{"formula": "Br₅CdISn₂", "sg": "Cm", "xc": "HSE06", "remark": "doubtful: it includes the strain energy of another functional's geometry", "energy relative to the composition-weighted average of CdSn₂I₆ and CdSn₂Br₆ in their C2/m forms [meV/atom]": 9.681}